Simulation summary

rubidium potassium gold oxide (Rb3K3Au2O2) (P-4m2), +2.4% axial strain along [110] at fixed cross-section by revPBE+D3(BJ) → calculated band gap 0.32 eV